crystal; case; functional; remark; shortest distance from the molecule's Hf to the surface's O [Å]; elevation of the precursor's Hf above the highest non-hydrogen atom of the undisturbed layer [Å]; net Bader charge of the adsorbed molecule [e]
amorphous SiO2 with 4.1 OH/nm²; "HfCl4 adsorbed on a full inhibitor layer of trimethoxy(phenyl)silane (bound by SiPh(OMe)3 + H* → SiC8H11O2* + CH4O; 2.1 per nm²), less one molecule per cell,, lateral cell area: 1.45 nm²"; r²SCAN+rVV10; "one patch of a glass that a learned potential made; the reference layer relaxed to a lower form; the slab has a lower form"; 2.26; -3.0; -0.04